aqueous cleavage of the Ga-O bond of Ga(OH)2(H2O)-OSn(OH)3 (a cluster model of an oxide of In, Ga, Zn or Sn, such as IGZO or ITO) by water, 3 extra explicit H2O, pure water, hydrolysis reaction
functional: r2SCAN-D4/SMD//B3LYP-D4
remark: this method missed its lab check; the change with temperature is unreliable; the metal has fewer neighbors than in many solids, so may react far more easily than its film; the metal may hold too few waters; ωB97M-V's barriers on metals are below measured ones; forms with a further bridge, which can be much lower, were left out
log10 of the reaction rate per bond in 1/s from the Eyring equation for pure water at 80 °C: 8.1
log10 of the reaction rate per bond in 1/s from the Eyring equation for pure water at 160 °C: 9.1

reaction of H2O2 with Sn(OH)2F–OSn(OH)3 (model compound for SnO2) in water that cleaves the Sn–O linkage but not the reagent's O–O bond, extra explicit waters: 3, etchant: 1 M, path: new group binds to the metal first
functional: ωB97M-V/C-PCM//B3LYP-D4
remark: this method missed its lab check; the change with temperature is unreliable; the metal has fewer neighbors than in many solids, so may react far more easily than its film; the metal may hold too few waters; ωB97M-V's barriers on metals are below measured ones; forms with a further bridge, which can be much lower, were left out
log₁₀(k_TST/s⁻¹) per bond (80 °C, [etchant] = 1 M): 4.1

the aqueous oxidation of the Ge-Ge bond of GeH(GeH3)2-GeH3 (a cluster model of germanium) by peracetic acid with HF, 3 further explicit waters, etchant at 1 mol/L, its parts already together, one-step oxidation
functional: r2SCAN-D4/SMD//B3LYP-D4
remark: this method missed its lab check; the change with temperature is unreliable; another saddle is lower in this method; B3LYP-D4 and ωB97M-V disagree, so the saddle may be misplaced; ωB97M-V's barriers for Ge and SiGe are far above those from measured etch rates
log10(k_Eyring/s⁻¹) per bond at 80 °C with 1 mol/L pre-associated etchant: -2.4

Si–Si bond scission by aqueous HF2⁻ in SiF3-Si(SiH3)2GeH3 (SiGe cluster model), microsolvated by 3 extra waters, 1 mol/L etchant, associative route
functional: LC-ωPBE-D3(BJ)/SMD//B3LYP-D4
remark: this method missed its lab check; the change with temperature is unreliable
log₁₀(k_TST/s⁻¹) per bond (80 °C, [etchant] = 1 M): 4.7

the aqueous cleavage of the Si-O bond of Si(OH)F2-OH by HF with H3PO4, 3 further explicit waters, etchant at 1 mol/L, its parts already together, associative path
functional: PBE0-D3(BJ)/SMD//B3LYP-D4
remark: this method missed its lab check; the change with temperature is unreliable
log10(k_Eyring/s⁻¹) per bond at 80 °C with 1 mol/L pre-associated etchant: 6.1
log10(k_Eyring/s⁻¹) per bond at 160 °C with 1 mol/L pre-associated etchant: 5.5

the aqueous cleavage of the Si-H bond of SiH(SiH3)(OH)-H (a cluster model of silicon) by HF, 3 further explicit waters, etchant at 1 mol/L, associative path
functional: ωB97M-V/C-PCM//B3LYP-D4
remark: this method missed its lab check; the change with temperature is unreliable
log₁₀(k_TST/s⁻¹) per bond (80 °C, [etchant] = 1 M): 1.3

W-O cleavage by aqueous acetic acid in a WO2(OH)-OWO2OH cluster representing WO3, extra explicit waters: 3, etchant: 1 M, path: new group binds to the metal first
functional: ωB97M-V/C-PCM//B3LYP-D4
remark: this method missed its lab check; the change with temperature is unreliable; the metal has fewer neighbors than in many solids, so may react far more easily than its film; the metal may hold too few waters; ωB97M-V's barriers on metals are below measured ones; forms with a further bridge, which can be much lower, were left out
log₁₀(k_TST/s⁻¹) per bond (80 °C, [etchant] = 1 M): 7.1

cleavage of the In–N bond by H3PO4 in water for the InCl2(H2O)-NHIn(OH)2(H2O) cluster model of InN, extra explicit waters: 3, etchant: 1 M, path: new group binds to the metal first
functional: ωB97M-V/C-PCM//B3LYP-D4
remark: this method missed its lab check; the change with temperature is unreliable; the metal has fewer neighbors than in many solids, so may react far more easily than its film; the metal may hold too few waters; ωB97M-V's barriers on metals are below measured ones; forms with a further bridge, which can be much lower, were left out
log₁₀(k_TST/s⁻¹) per bond (80 °C, [etchant] = 1 M): 2.9
log₁₀(k_TST/s⁻¹) per bond (160 °C, [etchant] = 1 M): 4.8

the aqueous cleavage of the Si-O bond of Si(OH)F2-OSiH3 (a cluster model of SiO2) by OH⁻, 4 further explicit waters, etchant at 1 mol/L, associative path
functional: ωB97M-V/C-PCM//B3LYP-D4
remark: this method missed its lab check; the change with temperature is unreliable
log₁₀(k_TST/s⁻¹) per bond (80 °C, [etchant] = 1 M): 4.3

HF2⁻/NH4⁺ etching of the Si-H bond of Si(OH)3-H in water, associative mechanism, 3 additional explicit waters, preformed etchant complex at 1 mol/L
functional: DLPNO-CCSD(T)/CBS//B3LYP-D4 plus ωB97M-V/SMD solvation
remark: this method missed its lab check; the change with temperature is unreliable
log10(k_Eyring/s⁻¹) per bond at 80 °C with 1 mol/L pre-associated etchant: 1.6

Si-H scission in the SiGe cluster model SiH(GeH3)2-H by H2O, assisted by H3PO4, in water, microsolvated by 3 additional H2O, c(etchant) = 1 mol/L, direct path without an adduct
functional: ωB97M-V/C-PCM//B3LYP-D4
remark: this method missed its lab check; the change with temperature is unreliable
log₁₀(k_TST/s⁻¹) per bond (80 °C, [etchant] = 1 M): -10.8
log₁₀(k_TST/s⁻¹) per bond (160 °C, [etchant] = 1 M): -8.2

aqueous cleavage of the Si-C bond of Si(OH)2F-CH2SiH3 (a cluster model of SiC or SiCO) by F⁻ with NH4⁺, associative mechanism, 3 additional explicit waters, preformed etchant complex at 1 mol/L
functional: PBE0-D3(BJ)/SMD//B3LYP-D4
remark: this method missed its lab check; the change with temperature is unreliable
log10(k_Eyring/s⁻¹) per bond at 80 °C with 1 mol/L pre-associated etchant: -10.1